Calculations on a shorted capacitor of polar (Pca21) Hf0.5Zr0.5O2 (001) between Mo(110) electrodes (8 cation planes thick, ordered alloy, bcc Mo strained to fit the film, abrupt single-domain model, polarization counted from cubic fluorite, with 1/2 O removed and 1/2 F added for each outermost cation at its top interface, polarized toward the top interface) with r2SCAN+rVV10 (remark: not checked against measurements; includes any change in the interface's reconstruction) yield an energy change from the stoichiometric interface (relative to O2 and F2 at 0 K, uncorrected) of 0.10 eV per O replaced.

Calculations on an MFM capacitor at V = 0 (film: Pca21 Hf0.5Zr0.5O2 (111), both electrodes: Ru (0001)) (6 cation planes thick, ordered alloy, hcp Ru strained to fit the film, abrupt single-domain model, polarization counted from cubic fluorite, with 1/2 O removed and 1/2 N added for each outermost cation at its top interface, polarized away from the top interface) with PBEsol on r2SCAN+rVV10 geometries (remark: not checked against measurements; includes any change in the interface's reconstruction) yield an energy change from the stoichiometric interface (relative to O2 and N2 at 0 K, uncorrected) of 2.11 eV per O replaced.

With PBEsol with a finer k-mesh on r2SCAN+rVV10 geometries, we obtain for a shorted capacitor of polar (Pca21) Hf0.5Zr0.5O2 (001) between W(110) electrodes (8 cation planes thick, ordered alloy, bcc W strained to fit the film, abrupt single-domain model, polarization counted from cubic fluorite, with 1/2 O removed and 1/2 N added for each outermost cation at its top interface, polarized away from the top interface) (remark: not checked against measurements; includes any change in the interface's reconstruction) an energy change from the stoichiometric interface (relative to O2 and N2 at 0 K, uncorrected) of 1.82 eV per O replaced.